Task: estimate the DFT (PBE) result for the point defect Ga_As^{×} in luzonite-type In3GaAs4 in P-43m, cubic (32-atom cell, from the pure elements) (remark: doubtful: it includes the strain energy of another functional's geometry).
Answer: formation energy 1.98 eV

Task: estimate the LAK result for the point defect V_Zr^{×} in alpha-ZrSi (32-atom cell, Zr-rich) (remark: doubtful: it includes the strain energy of another functional's geometry).
Answer: formation energy 3.96 eV

Task: estimate the DFT (PBE) result for a neutral As-on-Sb antisite in SbAs4 in C2/m (30-atom cell, Sb-rich).
Answer: formation energy -0.12 eV

Q: What does DFT (PBEsol) give for the point defect V_Al^{×} in trigonal Zr3Ta3Al2C4 in P-3m1, trigonal (36-atom cell, from the pure elements)?
A: The formation energy is 3.52 eV.

Task: estimate the DFT (PBE) result for the point defect V_O^{×} in rutile GeO2 in P4_2/mnm, tetragonal (under -2% of biaxial strain in the (001) plane, 24-atom cell, Ge-rich).
Answer: formation energy 2.04 eV

Q: What does DFT (r2SCAN) give for the point defect As_Ge^{×} in rhombohedral ZnGeAs2 in R3m, rhombohedral (28-atom cell, from the pure elements) (remark: doubtful: it includes the strain energy of another functional's geometry)?
A: The formation energy is 0.85 eV.

Q: What does optB88-vdW give for a neutral O interstitial in orthorhombic PtSi in Pnma (32-atom cell, Pt-rich) (remark: doubtful: it includes the strain energy of another functional's geometry)?
A: The formation energy is -0.16 eV.

Task: estimate the PET-OMat-S (machine-learned potential) result for the point defect S_Mo^{×} (site 1 of 2) in trigonal TiMo2PtS8 in P3m1, trigonal (36-atom cell, from the pure elements) (remark: doubtful: it includes the strain energy of another functional's geometry).
Answer: formation energy 6.27 eV